1. In7NAs6 [R3m]: r²SCAN volume 26.6 Å³ per atom